Calculated properties

rVV10 gives RhBr3 (C2/m) (at 1 GPa) (remark: without LO-TO splitting) a top optical phonon of 241 cm⁻¹.
MACE-MPA-0 (machine-learned potential) gives YPdZnGa2 (I-4m2) an elastic constant C44 of 40.41 GPa, a Poisson's ratio (Hill average) of 0.338, a longitudinal speed of sound in a polycrystal of 3.955 km/s, a transverse speed of sound in a polycrystal of 1.957 km/s and an elastic Debye temperature of 247.0 K.